Calculations on Cu4Zn2SiGeS8 (Amm2) with DFT (PBEsol) yield a formation energy from the elements of -0.54 eV atom⁻¹.